rev-vdW-DF2//r2SCAN+rVV10 predicts that the reaction Hf(NMe2)4 → Hf(NMe2)3* + NMe2* (Hf(NMe2)4 = tetrakis(dimethylamido)hafnium) at a full inhibitor layer of pentanenitrile (bound by BuCN → C5H8N* + ½ H2; 2.5 per nm²) on clean Ru(0001) (surface cell area 1.57 nm²) (remark: not checked against measurements; the inhibitors move aside, over an unknown barrier) has a reaction energy (from the separated reactants to the adsorbed products) of 0.58 eV.
optB88-vdW//r2SCAN+rVV10 predicts that the reaction [C4H9S]* + Hf(NMe2)4 → NMe2* + [C4H9S]Hf(NMe2)3 (Hf(NMe2)4 = tetrakis(dimethylamido)hafnium) at a full inhibitor layer of butanethiol (bound by BuSH → C4H9S* + H*; 0.8 per nm²) on bare amorphous HfO2 substrate (surface cell area 1.19 nm²) (remark: not checked against measurements; in the adsorbed product the ligand only bridges to the surface; one patch of a glass that a learned potential made) has a reaction energy (from the separated reactants to the adsorbed products) of -1.17 eV.
optB88-vdW//r2SCAN+rVV10 predicts that the reaction MoO2Cl2 → MoO2Cl* + Cl* at a full inhibitor layer of butanethiol (bound by BuSH → C4H9S* + ½ H2; 6.1 per nm²), less one molecule per cell, on bare W(110) (1.48 nm² cell) (remark: not checked against measurements; the inhibitors move aside, over an unknown barrier; the reference layer relaxed to a lower form) has a reaction energy (from the separated reactants to the adsorbed products) of -3.52 eV.
optB88-vdW//r2SCAN+rVV10 gives the reaction PC4H10O3* → C4H8 + PH2O3* at a full inhibitor layer of butylphosphonic acid (bound by BuPO3H2 → PC4H10O3* + ½ H2; 5.6 per nm²) on clean TiN(100) (surface cell area 1.78 nm²) (remark: r2SCAN+rVV10 missed its lab check on layers' densities and losses; other bonds change too; the products may lie far above their lowest places) a reaction energy (to the adsorbed products) of 1.24 eV.
optB88-vdW//r2SCAN+rVV10 gives the reaction HfCp(NMe2)3 → Hf(NMe2)3* + C5H5* (HfCp(NMe2)3 = (cyclopentadienyl)tris(dimethylamido)hafnium) on bare W-terminated (0001) WC (surface cell area 0.88 nm²) (remark: not checked against measurements) a reaction energy (from the separated reactants to the adsorbed products, with the surface annealed) of -2.68 eV.
rev-vdW-DF2//r2SCAN+rVV10 predicts that the reaction O-H* + HfCl4 → O-HfCl3* + HCl on GaN(0001) with 3/4 ML OH and 1/4 ML H2O on the top-layer Ga atoms (surface cell area 1.05 nm²) (remark: not checked against measurements; other bonds change too; the polar slab has an unscreened field; the slab has a lower form) has a reaction energy (from the separated reactants to the adsorbed products) of -1.71 eV, a reaction energy (from the separated reactants to the separated products) of -1.39 eV and a desorption energy of the gaseous product of 0.31 eV.
r2SCAN+rVV10 predicts that the reaction O-H* + Ru(cymene)(chd) → O-Ru(chd)(cymene·H)* (Ru(cymene)(chd) = (1,3-cyclohexadiene)(p-cymene)ruthenium) on hydroxylated monoclinic ZrO2(-111), with 4.5 bridging OH per nm² (1.33 nm² cell) (remark: not checked against measurements) has a reaction energy (from the separated reactants to the adsorbed products) of 0.08 eV.
optB88-vdW//r2SCAN+rVV10 gives the reaction MoF6 → MoF4* + F* + F* at a full inhibitor layer of butanethiol (bound by BuSH → C4H9S* + ½ H2; 5.9 per nm²) on clean Mo(110) (surface cell area 1.54 nm²) (remark: not checked against measurements; the inhibitors move aside, over an unknown barrier) a reaction energy (from the separated reactants to the adsorbed products) of -1.15 eV.
r2SCAN+rVV10 predicts that the reaction O-H* + Hf(NEtMe)4 → O-Hf(NEtMe)3* + HNEtMe (Hf(NEtMe)4 = tetrakis(ethylmethylamido)hafnium) on OH/4H-SiC(0001) (one OH on every first-layer Si) (surface cell area 1.80 nm²) (remark: not checked against measurements; on the hexagonally stacked one of this polytype's two terraces; the gaseous product is hardly bound there) has a reaction energy (from the separated reactants to the adsorbed products) of -1.51 eV.
rev-vdW-DF2//r2SCAN+rVV10 predicts that the reaction HfCp2Me2 → Hf(C5H5)2Me* + Me* (HfCp2Me2 = bis(cyclopentadienyl)dimethylhafnium) on clean Co(0001) (surface cell area 0.84 nm²) (remark: not checked against measurements) has a reaction energy (from the separated reactants to the adsorbed products, with the surface annealed) of -1.50 eV.
r2SCAN+rVV10 predicts that the reaction Ru(tmm)(CO)3 → Ru(tmm)(CO)2* + CO (Ru(tmm)(CO)3 = tricarbonyl(trimethylenemethane)ruthenium) at a full inhibitor layer of butylphosphonic acid (bound by BuPO3H2 → PC4H10O3* + H*; 2.8 per nm²), less one molecule per cell, on wz-CoO(0001) with 5.7 bridging OH nm⁻², as a model of the native oxide on cobalt (surface cell area 1.40 nm²) (remark: not checked against measurements; a product has no bond to the surface, and might desorb) has a reaction energy (from the separated reactants to the adsorbed products) of 0.07 eV.
HSE06-D3(BJ)//r2SCAN+rVV10 predicts that the reaction Ge2H6 → GeH2(GeH3)* + H* (opening one of the surface's Si-Si bonds) on (110) face of silicon in which every outermost atom carries one hydrogen atom (surface cell area 1.25 nm²) (remark: not checked against measurements; other bonds change too) has a reaction energy (from the separated reactants to the adsorbed products) of 0.42 eV.
HSE06-D3(BJ)//r2SCAN+rVV10 predicts that the reaction [C2H3O2]* + MoO2Cl2 → Cl* + [C2H3O2]MoO2Cl* at a full inhibitor layer of acetic acid (bound by AcOH + OH* → C2H3O2* + H2O; 4.1 per nm²) on a-MoO3 with 4.1 OH/nm² (Mo native oxide model) (surface cell area 1.46 nm²) (remark: not checked against measurements; one patch of a glass that a learned potential made; the reference layer relaxed to a lower form) has a reaction energy (from the separated reactants to the adsorbed products) of -0.81 eV.
optB88-vdW//r2SCAN+rVV10 gives the reaction [C6H5N]H* + Hf(NMe2)4 → [C6H5N]Hf(NMe2)3* + HNMe2 (Hf(NMe2)4 = tetrakis(dimethylamido)hafnium) at a full inhibitor layer of aniline (bound by aniline → C6H6N* + H*; 1.4 per nm²) on dried a-SiO2 substrate with strained Si exposed at the surface and free OH at 1.4 groups/nm² (surface cell area 1.45 nm²) (remark: not checked against measurements; one patch of a glass that a learned potential made; the slab has a lower form) a reaction energy (from the separated reactants to the adsorbed products) of -1.62 eV and a reaction energy (from the separated reactants to the separated products) of -0.76 eV.
optB88-vdW//r2SCAN+rVV10 predicts that the reaction C5H13O2Si* + H2 → C5H14O2Si + H* at a full inhibitor layer of trimethoxy(propyl)silane (bound by Si(nPr)(OMe)3 + H* → SiC5H13O2* + CH4O; 2.0 per nm²) on OH-terminated a-WO3 (4.1 OH/nm²) as a model for tungsten native oxide (surface cell area 1.46 nm²) (remark: r2SCAN+rVV10 missed its lab check on layers' densities and losses; one patch of a glass that a learned potential made) has a reaction energy (from the separated reactants to the adsorbed products) of 1.16 eV, a reaction energy (from the separated reactants to the separated products) of 2.30 eV and a desorption energy of the gaseous product of 1.14 eV.
r2SCAN+rVV10 predicts that the reaction Ru(tmm)(CO)3 → Ru(CO)3* + tmm* (Ru(tmm)(CO)3 = tricarbonyl(trimethylenemethane)ruthenium) at a full inhibitor layer of isopropanol (bound by iPrOH → C3H7O* + ½ H2; 3.4 per nm²), less one molecule per cell, on clean Cu(111) (surface cell area 1.48 nm²) (remark: not checked against measurements; the inhibitors move aside, over an unknown barrier) has a reaction energy (from the separated reactants to the adsorbed products) of -0.91 eV.
ωB97M-V//r2SCAN+rVV10 predicts that the reaction N-H* + Ru(EtCp)2 → N-Ru(EtCp)* + EtCpH (Ru(EtCp)2 = bis(ethylcyclopentadienyl)ruthenium) on β-Si3N4(0001) surface terminated with 6.0 Si-H and 6.0 NH groups per nm² (surface cell area 1.50 nm²) (remark: not checked against measurements; other bonds change too) has a reaction energy (from the separated reactants to the separated products) of 1.73 eV.
optB88-vdW//r2SCAN+rVV10 predicts that the reaction Ru(tmm)(CO)3 → Ru(tmm)(CO)2* + CO (Ru(tmm)(CO)3 = tricarbonyl(trimethylenemethane)ruthenium) at a full inhibitor layer of (dimethylamino)trimethylsilane (bound by SiMe3(NMe2) → SiC4H12N* + CH3*; 0.9 per nm²) on bare amorphous Al2O3 (1.11 nm² cell) (remark: not checked against measurements; one patch of a glass that a learned potential made) has a reaction energy (from the separated reactants to the adsorbed products) of 0.34 eV.
rev-vdW-DF2//r2SCAN+rVV10 predicts that the reaction Ru(EtCp)(NC4H4) → Ru(EtCp)* + NC4H4* (Ru(EtCp)(NC4H4) = (ethylcyclopentadienyl)(pyrrolyl)ruthenium) on bare Pt(111) (1.07 nm² cell) (remark: not checked against measurements; its electronic state is in doubt) has a reaction energy (from the separated reactants to the adsorbed products, with the surface annealed) of -2.40 eV.
ωB97M-V//r2SCAN+rVV10 predicts that the reaction MoCl5 → MoCl4* + Cl* on hydroxylated hexagonal La2O3(0001) slab with a surface OH concentration of 10.0 nm⁻² (surface cell area 1.20 nm²) (remark: not checked against measurements; other bonds change too; the slab has a lower form; the surface has many forms, and lower ones may exist) has a reaction energy (from the separated reactants to the adsorbed products) of -4.83 eV.
rev-vdW-DF2//r2SCAN+rVV10 gives the reaction Hf(NMe2)4 → C8H23HfN4* + H* (by C-H scission, on the surface's metal atoms; Hf(NMe2)4 = tetrakis(dimethylamido)hafnium) on bare tetragonal W2N(001), of the β-Mo2N type (1.46 nm² cell) (remark: not checked against measurements; its electronic state is in doubt; the slab has a lower form) a reaction energy (from the separated reactants to the adsorbed products, with the surface annealed) of -4.80 eV.
r2SCAN+rVV10 predicts that the reaction O-H* + RuCp2 → O-Ru(C5H5)* + CpH (RuCp2 = bis(cyclopentadienyl)ruthenium) on hydroxylated rutile SnO2(110) (4.7 terminal and 4.7 bridging OH per nm²) (surface cell area 1.29 nm²) (remark: not checked against measurements; other bonds change too; sensitive to the slab's thickness) has a reaction energy (from the separated reactants to the adsorbed products) of 0.50 eV, a reaction energy (from the separated reactants to the separated products) of 1.86 eV and a desorption energy of the gaseous product of 1.35 eV.